{"formula": "Cl⁻-induced Al–O bond scission in the Al₂O₃ model cluster Al(OH)₂(H₂O)-OAl(OH)₂(H₂O) in water", "case": "extra explicit waters: 3, etchant: 1 M, path: new group binds to the metal first", "xc": "ωB97M-V/SMD//B3LYP-D4", "remark": "this method missed its lab check; includes the metal's uptake of water; the metal may hold too few waters; forms with a further bridge, which can be much lower, were left out", "Gibbs energy of the intermediate relative to the separated reactants (with the bond whole and a new group other than water on the metal, 25 °C) [kJ/mol]": -0.8, "Gibbs energy of the product complex relative to the separated reactants (25 °C) [kJ/mol]": 10.8}
{"formula": "aqueous cleavage of the Si-O bond of SiF-O at a corner of the cube Si8O12, whose other corners bear H (a cluster model of SiO2) by H3PO4", "case": "associative attack at 1 molar etchant, with 3 more water molecules included explicitly", "xc": "LC-ωPBE-D3(BJ)/SMD//B3LYP-D4", "remark": "this method missed its lab check", "Gibbs energy of the intermediate relative to the separated reactants (adduct, 25 °C) [kJ/mol]": 49.8, "Gibbs energy of the second transition state relative to the separated reactants (Si-O breaks and 2 H transfers, 25 °C) [kJ/mol]": 68.7}